Calculated properties

We ran DFT-PBE on RuCoAs (P4/nmm) (remark: doubtful: it includes the strain energy of another functional's geometry) and found that its formation energy is 0.0 eV per atom.

We ran revTPSS on Ca2SrP2O8 (R-3m) (remark: doubtful: it includes the strain energy of another functional's geometry) and found that its formation energy is -2.9 eV per atom.

We ran DFT (LDA) on InGaAlAs3 (P3m1) (remark: doubtful: it includes the strain energy of another functional's geometry) and found that its formation energy is -0.3 eV per atom.

We ran DFT-PBEsol on ordered KO3I0.5Br0.5 (Cm) (remark: doubtful) and found that its formation energy is -0.9 eV per atom.